| Crystal | Space group | Case | Method | Remark | Result |
|---|---|---|---|---|---|
| isolated As⁰–Os⁰ atom pair | - | lowest electronic state found | scalar-relativistic r²SCAN | - | HOMO eigenvalue at an interatomic distance of 0.8 Å -3.50 eV; HOMO eigenvalue at an interatomic distance of 0.9 Å -3.71 eV; HOMO eigenvalue at an interatomic distance of 1 Å -3.73 eV; HOMO eigenvalue at an interatomic distance of 1.1 Å -3.82 eV; HOMO eigenvalue at an interatomic distance of 1.2 Å -4.80 eV; HOMO eigenvalue at an interatomic distance of 1.3 Å -4.81 eV |
| amorphous In-Ga mixed oxide with a molar In-to-Ga ratio of 1:1 | - | O atom (bonded to 3 In; to 3 In and 1 Ga without the defect; 3.00 Å from the defect) at an O vacancy (charge +2; the missing O was bonded to 2 In and 1 Ga; nearest metals Ga at 2.5 Å, In at 2.5 Å, In at 2.6 Å, Ga at 2.7 Å and In at 3.4 Å) | LAK on r²SCAN geometries | such values missed their lab check; a learned potential made the glass | C_Q (e²qQ/h) of ¹⁷O -2.73 MHz |
| the gas-phase dissociation WHCl4⁻ → WHCl3⁻ + Cl | - | - | ωB97M-V//ωB97X-D3(BJ) | not checked against measurements | dissociation energy at 0 K 4.11 eV |
| reaction Ir(EtCp)* → Ir* + (EtCp)* on Si-terminated IrSi(011) (axes b < a < c) | - | - | optB88-vdW//rev-vdW-DF2 | this method puts whole depositions too far uphill | energy change of the surface reaction, each species adsorbed on its own 1.20 eV |
| monoclinic HfO₂ | #14 | Ru interstitial defect (Ruᵢ), charge +1, spin 1/2, about Ci symmetry, nucleus: Ru with 4 O at 2.06 to 2.07 Å and 2 Hf at 2.52 Å, part of the defect and with the most spin | r²SCAN on HSE06 geometries | - | atomic spin population (Voronoi partitioning) 0.845 electrons |
| Rh(211): N₂* → 2 N* | - | - | harmonic transition-state theory on rev-vdW-DF2 | this method missed its lab check on barriers | 200 °C forward rate constant, log10(k/s⁻¹) -0.6; 300 °C forward rate constant, log10(k/s⁻¹) 1.4; 400 °C forward rate constant, log10(k/s⁻¹) 2.9; common logarithm of the rate constant of the back reaction in s⁻¹ per site, at 300 °C and unit coverages -1.1; base-10 logarithm of the reactive sticking coefficient at 300 °C -6.7 |
| dissociative ionization of gaseous FeBr by electron impact to form Fe⁺ + Br + 2 e⁻ | - | - | ωB97M-V//ωB97X-D3(BJ) | not checked against measurements; includes a large, rough spin-orbit shift; a ground state's spin is unsure | reaction threshold energy from thermochemistry at 0 K 10.72 eV |
| gaseous SiPhF | - | name: fluoro(phenyl)silicon | ωB97M-V//ωB97X-D3(BJ) | not checked against measurements | adiabatic ionization potential 8.41 eV |
| single Ru adatom on the Pd(111) surface | - | - | transition-state theory on r²SCAN+rVV10 with PBEsol's prefactor | this method missed its lab check on barriers; the slab's magnetism may be an artefact; only a scale, as the barrier is under 3 kT | hopping rate per path in the easiest direction at 250 °C 2e+11 s⁻¹; hopping rate per path in the easiest direction at 400 °C 3.5e+11 s⁻¹ |
| pristine surface of amorphous InGaZnO₄ | - | O atom (bonded to H and C, and to Ga of the surface; donating an H bond to O) of intact adsorbed hexafluoroacetylacetone (enol), coverage 0.86 per nm² | PBEsol ΔSCF on r²SCAN+rVV10 geometries | not checked against measurements; one small patch, and a learned potential made the glass; at best metastable, as a reacted form is lower; a bond of the surface opens | core-level O 1s binding-energy shift (relative to O bonded to H and C in gaseous Hhfac) -1.44 eV |
| ClF₃ adsorption on clean Ia-3 In₂O₃(111) | - | coverage 0.56 per nm², intact | RPBE-D3//r²SCAN+rVV10 | not checked against measurements; partly dissociated, with a bond stretched by over 18%; at best metastable, as a reacted form is lower in r2SCAN+rVV10 | adsorption energy (negative if bound) -1.27 eV |
| F_O in the TiN(001)/a-HfO₂/TiN(001) stack with 5.2 excess O per nm² | - | 5.2 Å from the electrode's outer plane at interface 1, in the amorphous HfO2, at a site bonded to 3 Hf, 8.6×10¹³ per cm² | r²SCAN | one site in one model; the charge is unsure | defect charge state q at the Fermi level of the electrode 1 e |
| InGaZnO4 (R3m) with Lu on 25% of the Zn sites (3.1×10²¹ cm⁻³) | - | crystal with Ga and Zn in separate layers, periodic array of neutral dopants, at the undoped r2SCAN lattice, no spin-orbit coupling | TASK on r²SCAN geometries | the same calculation in HSE06 missed its lab check | rigid-band blue shift of the absorption edge of the undoped host at the same electron density 1.906 eV; optical mass for the same number of electrons added to the frozen bands of the undoped host 0.655 m0; unscreened ħω_p (undoped host, rigid bands, same electron concentration) 2.54 eV |
| a C dangling bond (backed by three Si) near the interface of SiO2 on 4H-SiC(1-100) | - | 0.2 Å into the 4H-SiC from interface 1, total charge 0, reaction: C• + H2 → C-H + H | RPBE + transition-state theory with a kT/h prefactor | one path at one site in one model; the same calculation in HSE06 missed its lab check | log₁₀ of the forward reaction rate (s⁻¹) including zero-point energy at 125 °C 6.2; log₁₀ of the forward reaction rate (s⁻¹) including zero-point energy at 400 °C 9.2; log10(k_reverse [s⁻¹]) at 125 °C, incl. ZPE 8.2; log10(k_reverse [s⁻¹]) at 400 °C, incl. ZPE 10.3 |
| reaction MoH2Cp2(g) + 20/3 O3(g) → Mo(s) + 10 CO2(g) + 6 H2(g) | - | - | CCSD(T) with measured sublimation enthalpies | - | ΔH_298K for the reaction -53.70 eV |
| layered hexagonal GaN co-doped with 12.5 cat% Ca and 12.5 cat% Hf, held flat | - | stress-free, one quasi-random Ga36Ca6Hf6N48 cell | HSE06 on r²SCAN+rVV10 geometries | not checked against measurements | energy relative to the wurtzite phase 285.8 meV per formula unit |
| the reaction AlH(CH2CHCH2)* → AlH* + CH2CHCH2* on Al/Rh-terminated RhAl(110) | - | - | r²SCAN+rVV10//rev-vdW-DF2 | the same calculation in rev-vdW-DF2 missed its lab check | activation energy (E_a) relative to the adsorbed reactant state 0.94 eV |
| β-Si₃N₄(0001) surface with 6.0 NH₂ and 6.0 NH groups per nm² | - | etch step (*N)2(*NH)Si(NH2) + HF(g) → (*N)(*NH)SiF(NH2) + *NH (HF breaking the Si-N back bond (to *N), with a neighbouring group of the surface as the proton's relay), 1.50 nm² cell | transition-state theory on HSE06-D3(BJ)//r²SCAN+rVV10 | r2SCAN+rVV10 missed its lab check on barriers | base-10 logarithm of the forward rate per unoccupied site in s⁻¹, from the gas at 1 Torr, 250 °C -11.7; base-10 logarithm of the forward rate per unoccupied site in s⁻¹, from the gas at 1 Torr, 600 °C -6.1; log10 of the rate coefficient in s⁻¹ for crossing the activation barrier from the adsorbed state, 25 °C -23.5; log10 of the rate coefficient in s⁻¹ for crossing the activation barrier from the adsorbed state, 250 °C -8.1; log10 of the rate coefficient in s⁻¹ for crossing the activation barrier from the adsorbed state, 600 °C 0.1 |
| pristine CoSi₂(111) terminated by a complete Si–Co–Si triple layer | - | Cl atom (in Cl2In; bonded to In) of reacted InCl3 (split into Cl2In (on Co and Si) and Cl (on Co and Si)), coverage 0.91 per nm² | RPBE ΔSCF on r²SCAN+rVV10 geometries | its lab check passed, but had no case like this; other products may be lower; a charge-transfer final state, so the main line may lie higher | Cl 2p3/2 BE (vs. E_F, one-point calibration to experiment) 198.38 eV |
| Σ3 (111)[1-10] symmetric tilt grain boundary in CsCl-type IrAl with interstitial O | - | one solute atom per 0.62 nm² | PBEsol | not checked against measurements | interstitial segregation energy from bulk IrAl at the lowest-energy segregation site (negative if exothermic) -2.34 eV |
| 4H-SiC | - | Mn interstitial defect (Mnᵢ), 4H polytype, charge +1 | PBEsol | - | on-site force constant of Mn along the softest direction 20.1 eV/Å²; Mn self-force constant in the principal direction of intermediate stiffness 30.0 eV/Å²; maximum principal value of the onsite force-constant tensor Φ_ii of the manganese atom 30.0 eV/Å² |
| theta-Al₂O₃ | #12 | vacancy-mediated F diffusion on the O sublattice, path: the lowest for long-range travel along one line, charge +1 | HSE06 | not checked against measurements | activation energy for migration 3.60 eV; migration volume (positive if pressure raises the barrier) 3.1 Å³; strain derivative of the migration barrier for biaxial strain in the (001) plane (tensile positive) -93 meV/%; change in migration barrier per unit tensile strain, uniaxial stress along [100] 28 meV/% |
| NH₃ + Cl → NH₂ + HCl reaction with all species adsorbed on Al/Ni-terminated NiAl(110) | - | - | harmonic transition-state theory on r²SCAN+rVV10//rev-vdW-DF2 | the same calculation in rev-vdW-DF2 missed its lab check on barriers | log10 of the forward rate constant in s⁻¹ at 200 °C, per site at unit coverages -3.4; log10 of the forward rate constant in s⁻¹ at 300 °C, per site at unit coverages -0.7; log10 of the forward rate constant in s⁻¹ at 400 °C, per site at unit coverages 1.1; common logarithm of the rate constant of the back reaction in s⁻¹ per site, at 300 °C and unit coverages 10.7 |
| a-In–Ga–Zn–O with cation ratio In:Ga:Zn = 4:2:3 | - | Zn atom (neighbours O at 1.92, 1.99 and 2.00 Å; H at 1.58 Å; nearest metal In at 3.02 Å; 1.58 Å from the defect) at an O vacancy holding one H (charge -1; as H on metal; the missing O was bonded to 1 In, 1 Ga and 2 Zn; nearest metals Zn at 1.6 Å, In at 2.0 Å, In at 2.2 Å, Zn at 2.3 Å and Ga at 3.0 Å) | LAK on r²SCAN geometries | such values missed their lab check; a learned potential made the glass; it may ionize in a larger cell; metals trap two of the electrons, and in HSE06 such forms are almost never as stable as charge +1 | C_Q(⁶⁷Zn) -20.3 MHz; electric-field-gradient (EFG) asymmetry η 0.56 |
| a-In–Ga–Zn–O with cation ratio In:Ga:Zn = 5:1:3 | - | In atom (bonded to 5 O; to 4 O without the defect; 3.47 Å from the defect) at an O vacancy (charge +2; the missing O was bonded to 1 Ga and 2 Zn; nearest metals Zn at 2.4 Å, Ga at 2.5 Å, Zn at 2.7 Å, Zn at 3.0 Å and Zn at 3.4 Å) | r²SCAN | not checked against measurements; a learned potential made the glass; includes a lasting rearrangement of the glass; without the cell's charged background, about 0.2 eV higher per unit of positive charge; with the core hole its sign may differ | In 1s binding energy shift without final-state effects, relative to the In average in the defect-free film 0.16 eV; change in the atom's initial-state In 1s binding energy on introducing the defect -0.16 eV |
| thermal-mode ALD of MoSi₂, step 1 MoF₅, step 2 SiH₃CH₃, on the Si-terminated tetragonal MoSi₂(112) growth surface | - | doses: 10 Pa for 2 s then 100 Pa for 10 s, with 5 s purges | a mean-field microkinetic model on r²SCAN+rVV10//rev-vdW-DF2 (worse than guessing on published processes) | this model missed its lab check; growth from the precursor alone may be false; saturation is unsure, as dense layers rebuild the surface; no growth of MoSi2; that may be false, as this functional puts deposition too far uphill; not yet steady | net areal density of Mo atoms added per cycle at 100 °C 0.074 atoms/nm²; net areal density of Si atoms added per cycle at 100 °C 0.00 atoms/nm² |
| D0a MoNi₃ | - | with the a axis shorter than b | r²SCAN + SOC + Boltzmann transport | the same calculation in r2SCAN missed its lab check | a-axis electron mean free path at 295 K, ρλ/ρ_ph 4.30 nm; electron mean free path λ along b at 295 K, from the ρλ product and the phonon-limited resistivity 4.82 nm; electron mean free path λ along c at 295 K, from the ρλ product and the phonon-limited resistivity 4.64 nm; electron mean free path along [100], weighted by contribution to the current, at 295 K 5.18 nm; current-weighted electron mean free path along the b axis at 295 K 5.22 nm; current-weighted average electronic mean free path in the c direction at 295 K 5.84 nm |
| wz-AlN:Ca,Zr with 8.33% Ca and 8.33% Zr as percentages of all cation sites | - | (0001) film at -3% biaxial strain, one quasi-random Al40Ca4Zr4N48 cell | PBEsol | the same calculation in r2SCAN+rVV10 missed its lab check | ordinary component of the high-frequency dielectric tensor, E ⊥ c 5.10; ion-clamped dielectric constant parallel to c 5.38 |
| aqueous-phase scission of the yttrium–oxygen bond in YF₂(H₂O)-OY(OH)₂(H₂O) (a molecular model for Y₂O₃) by the HF₂⁻ ion | - | 3 further explicit waters, etchant at 1 mol/L, a path on which the metal first binds the new group | ωB97M-V/SMD//B3LYP-D4 | this method missed its lab check; rough, as its top isn't a saddle; the metal has fewer neighbors than in many solids, so may react far more easily than its film; the metal may hold too few waters; ωB97M-V's barriers on metals are below measured ones; forms with a further bridge, which can be much lower, were left out | electronic part (gas phase) of the Gibbs activation barrier at 25 °C -26.3 kJ mol⁻¹; continuum solvation contribution to ΔG‡ at 25 °C 67.9 kJ mol⁻¹; ΔZPE term of the free-energy barrier ΔG‡ at 25 °C -0.1 kJ mol⁻¹; ΔH‡_thermal (25 °C, excl. ZPE) -0.5 kJ mol⁻¹; −TΔS‡ at 25 °C -0.8 kJ mol⁻¹ |
| the aqueous half-reaction [Ti(OH)(H2O)5]³⁺ + e⁻ ⇌ [Ti(OH)(H2O)5]²⁺ | - | - | PBE0-D3(BJ)/SMD//B3LYP-D4 with no outer waters and a literature proton hydration energy | the same calculation in ωB97M-V/SMD missed its lab check; the method's mean absolute error on like measurements is 0.38 V | E⁰ vs. standard hydrogen electrode 1.18 V |
| Re₂C | #194 | r2SCAN structure | PBEsol | - | G/A (ballistic) across (0001) 0.914 ×10¹⁵ S/m²; G/A (ballistic) across (10-10) 0.510 ×10¹⁵ S/m²; G/A (ballistic) across (11-20) 0.506 ×10¹⁵ S/m²; G/A (ballistic) across (10-11) 0.570 ×10¹⁵ S/m² |
| gas-phase reaction BH2OCH(CH2N(CH3)2)(CH3) → CH3N(CH3)CH2CHCH2 + BH2OH | - | - | RPBE//PBE0-D3(BJ) | the same calculation in ωB97M-V missed its lab check on main-group barriers | enthalpy barrier at 298 K for one step 236.1 kJ mol⁻¹ |